| Crystal | System | Theory | Remark | Result |
|---|---|---|---|---|
| β-Si3N4(0001) with 6.0 NH2 and 6.0 NH per nm² | band of the N-H stretch of NH bonded to Hf and Si (one mode per cell) at the reacting site after the step N-H* + N-Hf(NH2)3* → (N)2Hf(NH2)2* + NH3 (earlier: HfCl4 binds at N-H and loses Cl as HCl, then NH3 replaces the grafted group's Cl with NH2, releasing HCl (three times)), 1.5 nm² cell | rev-vdW-DF2 | the product may have lower forms | mean bond distance of the stretching bonds 1.029 angstrom |
| bare (111)-oriented Rh | band of the symmetric N-H stretch of NH2 bonded to N and Rh (one mode per cell) at the reacting site after the step N2H4 → NHNH2* + H* (N2H4 dissociates at a bond to H), lateral cell size 1.0 nm² | rev-vdW-DF2 | the product may have lower forms | mean bond distance of the stretching bonds 1.030 angstrom |
| α-cristobalite SiO2(101) with 4.9 single silanols per nm² | band of the O-H stretch of hydrogen-bonded OH bonded to Si (the lower in wavenumber of 2 such; one mode per cell) at the reacting site after the step Al-O-H* + Hf(NMe2)4 → Al-O-Hf(NMe2)3* + HNMe2 (earlier: AlMe3 monomer binds at O-H and loses Me as CH4, then H2O replaces the grafted group's Me with OH, releasing CH4 (twice)), 1.6 nm² cell | r2SCAN+rVV10 | the product may have lower forms | mean bond distance of the stretching bonds 1.062 angstrom; interatomic force constant along the bond axis, from the Cartesian Hessian 16.1 eV/Å²; HB length (H...N) 1.55 angstrom |
| otherwise H-covered Si(110) | band of the Si-H stretch of SiH bonded to three Si (2 modes per cell) at the reacting site after the step PH3(g) → PH2* + H* (at two bonded surface atoms (bare Ge and bare Ge)), 1.3 nm² cell | r2SCAN+rVV10 | the product may have lower forms | mean bond distance of the stretching bonds 1.492 angstrom; interatomic force constant along the bond axis, from the Cartesian Hessian 16.0 eV/Å² |
| bare (110)-oriented Mo | band of the Si-H stretch of SiH bonded to four Mo (one mode per cell) at the reacting site after the step SiH2Cl* → SiH2* + Cl* (earlier: SiH2Cl2 dissociates at its bond to Cl), lateral cell size 1.1 nm² | DFT-PBEsol | the product may have lower forms | mean bond distance of the stretching bonds 1.502 angstrom |
| bare (111)-oriented Ir | band of the symmetric Mo-F stretch of F bonded to Mo (one mode per cell) at the reacting site after the step MoF6 → MoF5* + F*, lateral cell size 1.0 nm² | r2SCAN+rVV10 | the product may have lower forms | mean bond distance of the stretching bonds 1.839 angstrom; interatomic force constant along the bond axis, from the Cartesian Hessian 25.4 eV/Å² |
| Ge(100)-(2×1) surface made up of H–Ge–Ge–SH dimers with all SH groups on one side of the row | band of the Hf-N stretch of N bonded to two C and Hf (mixed with the rock of CH3 bonded to N; symmetric N-C stretch of CH3 bonded to N; 2 modes per cell) at the reacting site after the step S-H* + Hf(NMe2)4 → S-Hf(NMe2)3* + HNMe2, lateral cell size 1.3 nm² | DFT-PBEsol | the product may have lower forms | mean bond distance of the stretching bonds 2.007 angstrom |
| hydroxylated monoclinic HfO2(-111), with 2.3 terminal OH and 2.3 bridging OH per nm² | band of the antisymmetric C-H stretch of CH3 bonded to C (2 modes per cell) at the reacting site after the step O-H* + Si(nPr)Cl3 → O-Si(nPr)Cl2* + HCl, 1.3 nm² cell | r2SCAN+rVV10 | the product may have lower forms | mean bond distance of the stretching bonds 1.094 angstrom; interatomic force constant along the bond axis, from the Cartesian Hessian 29.6 eV/Å² |
| bare MgO(100) | band of the symmetric Si-C stretch of CH3 bonded to Si (mixed with the Si-C stretch of CH3 bonded to Mg and Si; one mode per cell) at the reacting site after the step SiMe3(NMe2) → SiMe3* + NMe2*, lateral cell size 1.4 nm² | r2SCAN+rVV10 | the product may have lower forms | mean bond distance of the stretching bonds 1.868 angstrom; interatomic force constant along the bond axis, from the Cartesian Hessian 14.7 eV/Å²; participation of the named motion in the band 49 % |
| amorphous InGaZnO4 with 6.9 OH per nm² | band of the O-H stretch of weakly hydrogen-bonded OH bonded to In and Zn (one mode per cell) at the reacting site after the step O-H* + O-SiH2(NHtBu)* → (O)2SiH2* + tBuNH2 (earlier: SiH2(NHtBu)2 binds at O-H and loses NHtBu as tBuNH2), 1.2 nm² cell | rev-vdW-DF2 | one small patch, and a learned potential made the glass; the product may have lower forms | mean bond distance of the stretching bonds 0.981 angstrom |
| θ-TaN(0001), with a full layer of NH in the places of the next N | band of the N-H stretch of NH bonded to three Ta (12 modes per cell), 0.9 nm² cell | DFT-PBEsol | an idealized termination | mean bond distance of the stretching bonds 1.022 angstrom |
| AlN(10-10), with one NH2 on each top Al and one H on each top N | band of the Al-N stretch of NH2 bonded to Al (the higher in wavenumber of 2 such; one mode per cell) at the reacting site before the step N-H* + MoO2Cl2 → N-MoO2Cl* + HCl, 0.9 nm² cell | DFT-PBEsol | - | mean bond distance of the stretching bonds 1.843 angstrom |
| Ru(0001), with a quarter layer of O in hcp hollows (2×2) | band of the symmetric C-H stretch of CH2 bonded to C and Zn (mixed with the C-H stretch of CH3 bonded to C; one mode per cell) at the reacting site after the step ZnEt2 → ZnEt* + Et*, 1.0 nm² cell | DFT-PBEsol | the product may have lower forms | mean bond distance of the stretching bonds 1.105 angstrom |
| hydroxylated α-Al$_{2}$O$_{3}$(0001) surface with 15.3 bridging OH groups per nm² | band of the C-C stretch of CH bonded to two C (mixed with the antisymmetric deformation of CH3 bonded to C; bend of CH bonded to two C; the lower in wavenumber of 2 such; one mode per cell) at the reacting site after the step O-H* + Hf(MeCp)2Me(OMe) → O-Hf(MeCp)2(OMe)* + CH4, lateral cell size 1.4 nm² | rev-vdW-DF2 | the product may have lower forms | mean bond distance of the stretching bonds 1.399 angstrom |
| bare (111)-oriented Au | band of the antisymmetric C-H stretch of CH3 bonded to Si (6 modes per cell) at the reacting site after the step SiMe3(NMe2) → SiMe3* + NMe2*, lateral cell size 1.2 nm² | rev-vdW-DF2 | the real surface's full reconstruction is left out; the product may have lower forms | mean bond distance of the stretching bonds 1.103 angstrom |
| adsorbate-free anatase TiO$_{2}$(101) | band of the Mo-O stretch of O bonded to Mo and two Ti (mixed with the symmetric Mo-O stretch of O bonded to Mo and Ti; one mode per cell) at the reacting site after the step MoO2Cl* → MoO2* + Cl* (earlier: MoO2Cl2 dissociates at its bond to Cl), lateral cell size 1.2 nm² | rev-vdW-DF2 | the product may have lower forms | mean bond distance of the stretching bonds 1.874 angstrom |
| bare (110)-oriented W | band of the antisymmetric W-C stretch of C bonded to O and three W (mixed with the symmetric W-O stretch of O bonded to C and two W; the higher in wavenumber of 2 such; one mode per cell) at the reacting site after the step Mo(CO)6 → Mo(CO)5* + CO*, lateral cell size 1.1 nm² | r2SCAN+rVV10 | the product may have lower forms | mean bond distance of the stretching bonds 2.126 angstrom; interatomic force constant along the bond axis, from the Cartesian Hessian 10.9 eV/Å²; participation of the named motion in the band 48 % |